DFT results

Within TASK, the nitrogen vacancy with an added hydrogen atom near the interface of Si3N4 deposited on the polar faces of Al0.25Ga0.75N (1.2 Å into amorphous Si3N4 from interface 1 (metal-polar Al0.25Ga0.75N(0001)/Si3N4)) (remark: one site in one model; a metastable level in HSE06; the passivant doesn't stay bonded at the defect; its depth differs with its charge; the same calculation in HSE06 missed its lab check) is found to have an Et − Ev (+2/+1), Al0.25Ga0.75N of 1.84 eV. an Al vacancy in the near-interface region of SiO2 on polar-face Al0.25Ga0.75N (3.1 Å from interface 1 toward the Al0.25Ga0.75N bulk, metal-polar (0001) Al0.25Ga0.75N/SiO2 boundary, bonds to 4 N) was studied in DFT-r2SCAN (remark: one site in one model; a metastable level in HSE06; the defect moves or rebonds away from this site; not converged with the cell's size; the same calculation in HSE06 missed its lab check), where its Et − Ev (+3/+2), Al0.25Ga0.75N equals 0.63 eV.